With transition-state theory on rev-vdW-DF2//r²SCAN+rVV10, we obtain for the etch step (*Ge)2(*GeH)GeH + HF(g) + H2O(g) → (*Ge)2GeHF + *GeH2 + H2O(g) (HF breaking the Ge-Ge dimer bond, with H2O as the proton's relay) on Ge(100)-(2×1), with one H on each dimer atom (1.28 nm² cell) (remark: r2SCAN+rVV10 missed its lab check on barriers) a decadic logarithm of the barrier-crossing rate constant in s⁻¹ from the adsorbed state at 250 °C of 0.1 and a decadic logarithm of the barrier-crossing rate constant in s⁻¹ from the adsorbed state at 600 °C of 5.1.

Calculations on a shorted capacitor of polar (Pca21) ZrO2 (111) between Ru(0001) electrodes (6 cation planes thick, hcp Ru strained to fit the film, abrupt single-domain model, polarization counted from cubic fluorite, with 1 O added for each outermost cation at its top interface, at the top electrode) with PBEsol on r²SCAN+rVV10 geometries (remark: the same calculation in r2SCAN+rVV10 missed its lab check; includes any change in the interface's bonding) yield an electron barrier change ΔΦn upon polarization switching (away from the electrode minus toward it) of 0.28 eV.

Calculations on solid Cu2(C9H19N2O)2 (C9H19N2O has SMILES CCOC(=NC(C)C)[N-]C(C)C) (molecular crystal, space group P21/c, 2 formula units per primitive cell) with r²SCAN-D4//rev-vdW-DF2 (remark: the same calculation in rev-vdW-DF2 missed its lab check on differences between like compounds; melting and decomposition are ignored; this method overstates metal-organics' vapor pressures, on average over tenfold; a very soft mode may overstate the entropy and pressure) yield a log₁₀(P_sat/Pa) at 100 °C of 1.2.

Calculations on Al diffusion along the Σ19 (331)[1-10] symmetric tilt grain boundary in fcc Cu with RPBE (remark: the same calculation in r2SCAN missed its lab check) yield a sum of migration energy along [1-10] and any defect formation energy of 1.03 eV, a sum of migration energy along [11-6] and any defect formation energy of 1.08 eV, an activation energy difference relative to bulk diffusion, along the easiest direction of -0.61 eV and an activation enthalpy of s·δ·Dgb relative to volume diffusion, lowest-energy direction of -0.67 eV.

Calculations on a single rhodium adatom at an A-type step, with its square microfacet, on Pt(111) with r²SCAN+rVV10 (remark: functionals disagree on its spin; the slab's magnetism may be an artefact) yield a step attachment energy at the ascending step edge, relative to the terrace (negative if bound to the step) of -1.191 eV.

With ωB97M-V/SMD//B3LYP-D4 with 12 explicit outer waters and a learned potential's vibrations, we obtain for the aqueous conversion of [FeCl3(OH)(H2O)]⁻ (trigonal bipyramidal, sextet) to [FeCl3(OH)]⁻ (tetrahedral, sextet) (balanced by liquid water) (remark: not checked against measurements; unsure by about 10 kJ/mol) a standard Gibbs energy difference (products − reactants) at 25 °C of 3.0 kJ/mol.

Calculations on the band of the umbrella of CH3 bonded to N (one mode per cell) at the reacting site after the step O-HfCl3* + MeNH2 → O-HfCl2(NHMe)* + HCl (earlier: HfCl4 binds at O-H and loses Cl as HCl) on α-cristobalite SiO2(101) with 4.9 single silanols per nm² (1.6 nm² cell) with r²SCAN+rVV10 (remark: not checked against measurements; the product may have lower forms) yield an out-of-plane IR intensity per cell of 0.0 km/mol.

Calculations on the conversion of surface-bound CH3OH to surface-bound CH3O and one H adatom on Ir(211) with acac preadsorbed at an areal density of 1.6 nm⁻² (1.82 nm² cell, acac: acetylacetonate) with rev-vdW-DF2 (remark: this method missed its lab check on clean surfaces' barriers; the layer has a lower arrangement that the search missed; the barrier may be too high, as the path starts above the reactants' lowest state; the search may have missed a lower arrangement of the layer) yield a barrier height from the adsorbed reactant to the transition state of 0.89 eV and an Ea of the reverse step, with the products adsorbed apart as the reference of 1.37 eV.

With HSE, we obtain for an O vacancy holding one H in amorphous SnO2 (mean over 4 sites with 3 Sn around the site) (remark: a learned potential made the glass; not checked against measurements; in r2SCAN it would probably ionise first at some sites) an easiest single-hop barrier for hydrogen migration among the metal cations, charge state +1 of 1.22 eV.

With HSE, we obtain for the C_Si-F_C associate in 4H-carborundum (P63mc) (4H polytype, charge +2, spin 1/2, on the hexagonal site of Si and the quasi-cubic site of C, about Cs symmetry, nucleus: Si with 4 C at 1.88 to 1.93 Å, 3.03 Å from the atom with the most spin, mean of 2 alike) (remark: the isotropic part lacks core polarization) a ²⁹Si HFC Axx (principal value of smallest magnitude) of -27.9 MHz, a ²⁹Si A-tensor principal component of second-largest magnitude of -28.8 MHz and a silicon-29 hyperfine interaction along the principal axis of strongest coupling of -33.5 MHz.

Calculations on the point defect Sb_Mg in MgZnSe2 (P-4m2) (alloy with an ordered atomic arrangement) with r²SCAN+rVV10 with HSE06 band edges yield a ZPL position for hole capture by a center of charge 0 of 2.08 eV, a Franck–Condon shift for hole capture at charge 0 of 0.76 eV, a ⟨ħω⟩ (h⁺ capture, initial q = 0) of 15 meV, a Huang–Rhys factor S (lower bound, hole capture, q = 0) of 52.1, a classical hole capture barrier from the configuration coordinate diagram (initial charge 0) of 0.57 eV and a full width at half maximum of the emission band at 300 K for hole capture at charge 0 of 0.47 eV.

With optB88-vdW on rev-vdW-DF2 geometries, we obtain for an ordered monolayer of the alcohol C12H26O (R-OH → RO* + ½ H2, R = dodecyl) on pristine Ag(111) (surface density 3.97 molecules per nm², 2 in each cell) (remark: this kind of calculation missed its lab check; such changes were mostly too negative; noisy by about 0.05 eV) a ΔWF upon coating of -0.84 eV.

Calculations on the recoil ejection of O from the surface of initially bare cubic TaN(100), then modified (N replaced by O: 5.2 per nm²) (single trajectory, topmost O bonded to 2 Ta atoms of the slab and given 9.127 eV of kinetic energy along the outward normal, 0.77 nm² supercell, T = 0 K) with r²SCAN molecular dynamics yield a magnetization integrated over the atomic spheres of the O at 5.32 fs of 0.00 Bohr magnetons, a magnetization integrated over the atomic spheres of the O at 11.77 fs of 0.00 Bohr magnetons, a magnetization integrated over the atomic spheres of the O at 20.36 fs of 0.99 Bohr magnetons, a magnetization integrated over the atomic spheres of the O at 29.19 fs of 1.13 Bohr magnetons, a magnetization integrated over the atomic spheres of the O at 43.96 fs of 1.25 Bohr magnetons and a magnetization integrated over the atomic spheres of the O at 58.46 fs of 1.32 Bohr magnetons.

Calculations on an antiparallel bilayer of CdI2-type ZnBr2 on GaSe in AbbA CbA stacking (stacking notation starts at the bottom, capitals mark anions, common in-plane lattice imposed on the layers) with rev-vdW-DF2 (remark: not checked against measurements; sensitive to the choice of valence shells) yield a ΔE_stack w.r.t. AbbA BaC of -1.78 meV per unit cell and a d_int (distance between the layers' facing atomic planes) of 3.226 angstrom.

Calculations on a C atom (in C6H16HfN2; bonded to 2 H, N and C; one of 2 alike) of the adsorbed product of the step O-H* + O-Hf(NEtMe)3* → (O)2Hf(NEtMe)2* + HNEtMe (earlier: Hf(NEtMe)4 binds at O-H and loses NEtMe as HNEtMe) on hydroxylated monoclinic ZrO2(001) surface (7.5 bridging OH/nm²) (adsorbate coverage of 0.93 per nm²) with HSE06 ΔSCF on r²SCAN+rVV10 geometries (remark: not checked against measurements; the product may have lower forms) yield a C 1s CLS relative to C bonded to 2 H, one N and one C in an isolated Hf(NEtMe)4 molecule of -0.45 eV.

Calculations on inward diffusion of S at the stepped Rh(211) surface (1.4 S atoms/nm², from its most stable site up to 2.15 Å deep to that 2.15 to 4.3 Å deep) with rev-vdW-DF2 (remark: not checked against measurements; a host atom moved far off its site; the saddle leads to a state with a displaced host atom; not the effective barrier, as the route passes a lower minimum that would trap the atom) yield a saddle-point energy relative to the initial site, ZPE not included of 2.32 eV.